With r2SCAN+rVV10, we obtain for F-covered Ag(111) at a coverage of 27.8 F atoms/nm², starting from the clean surface (0.86 nm² supercell) (remark: a rebuilt layer, which a real surface needn't reach; from a provisional projection) an average back-bond ICOHP to Ag before surface modification (bonds that stay intact, surface Ag that receives 3 added F) of -0.60 eV and a back-bond strength as mean ICOHP after modification, intact Ag–Ag bonds of surface Ag bonded to 3 added F of -0.58 eV.